Task: estimate the PBEsol result for YInGa2N4 in Pmmm (under an applied pressure of 10 GPa).
Answer: maximum first-shell bond length around yttrium 2.260 angstrom and relative volume change -4.839 %

Task: estimate the rVV10 result for ZrMo3Te8 in Pm.
Answer: unit cell dimension a 6.647 angstrom, unit-cell parameter b 3.583 angstrom, lattice parameter c 13.75 angstrom, mass per unit volume 7.111 g/cm3, mean nearest-neighbour distance 2.803 angstrom and conventional unit cell angle β 93.62 degrees

Task: estimate the PBEsol result for Tl3CeF6 in Fm-3m (remark: doubtful).
Answer: density of states within about 0.2 eV of the Fermi energy 0.477 states/eV per atom and spin polarisation in the vicinity of the Fermi level 60.80 %

Task: estimate the SCAN result for ordered Ta0.5Nb0.5Al2 in P2 (remark: doubtful: it includes the strain energy of another functional's geometry).
Answer: formation enthalpy -0.21 eV per atom